Simulation summary

With r2SCAN meta-GGA, we obtain for orthorhombic ordered Sr0.5Ca0.5IrIn4 (Pmm2, No. 25) a mean separation ⟨d⟩ between calcium and its 13 closest neighbors of 3.471 Å.